Calculated properties

formula & system & functional & remark & Bader charge of the Zr atom [e] & Σq_Bader over the ligands [e] & outward displacement of the Zr atom [Å] & shortest surface bond of the Zr atom [Å] & residual coordination number of the Zr atom to the surface \\
\hline
fluorinated (-111)-oriented slab of monoclinic ZrO2 with 18.0 × 10¹⁴ fluorine atoms per cm² & top Zr atom (originally bonded to 6 F; already out on the surface, 6.4 Å from its lattice site) carrying 2 THF, with surface reconstruction, 1.33 nm² surface cell & r2SCAN+rVV10 & the surface has many rebuilt forms, and lower ones may exist; the surface is metastable, as it has a lower form & 2.84 & 0.24 & -0.08 & 2.15 & 3 \\